| formula | space group | case | theory | remark | result | experiment |
|---|---|---|---|---|---|---|
| ZnSnSb2 | I-42d | Mn substituting for Sn, 10% Mn | HSE06 hybrid DFT | - | calculated largest gap near E_F 0.279 eV; net spin magnetization integrated over the cell 3 Bohr magnetons; maximum local spin moment 4.280 Bohr magnetons | undoped ZnSnSb2 (chalcopyrite, I-42d): band gap 0.4 eV |
| orthorhombic HfGeSi2O8 | Cmm2, #35 | sulfur substitutional on oxygen (S_O) (next to 1 Ge, 1 Hf and 1 Si), 1 in 16 | GW (G0W0 from r²SCAN) | - | calculated largest gap near E_F 5.194 eV; calculated electronic gap between occupied and empty levels 5.194 eV | - |
| orthorhombic Zr3WN6 | Cmc21, #36 | molybdenum substitutional on tungsten (Mo_W), 1 in 4 | HSE06 hybrid DFT | - | calculated largest gap near E_F 2.572 eV; calculated electronic gap between occupied and empty levels 2.572 eV | - |
| rhombohedral Sr3NiPbO6 | R-3c, #167 | fluorine substitutional on oxygen (F_O), 1 in 24 | DFT (PBEsol) | doubtful | calculated largest gap near E_F 0.282 eV | - |
| monoclinic ZrMo2O8 | C2/m, #12 | hafnium substitutional on zirconium (Hf_Zr), 1 in 4 | DD-r²SCANH | doubtful: the cells may differ in a second way, such as a distortion that only some of them made, so their differences needn't come from the stated change | calculated largest gap near E_F 5.618 eV; calculated electronic gap between occupied and empty levels 5.618 eV | - |
| HfSi2C3 | P3m1 | Ta substituting for Si (site 3 of 4), 1 in 16 | WC | - | calculated largest gap near E_F 1.082 eV; calculated electronic gap between occupied and empty levels 0.000 eV | - |
| orthorhombic BaO8Cl2 | Fddd, #70 | - | HSE06 hybrid DFT | - | calculated largest gap near E_F 8.049 eV; calculated electronic gap between occupied and empty levels 8.049 eV | - |
| orthorhombic Sr2CuF6 | Cmce, #64 | aluminum substitutional on copper (Al_Cu), 1 in 4 | DD-RSH-CAM | doubtful | calculated largest gap near E_F 7.021 eV | - |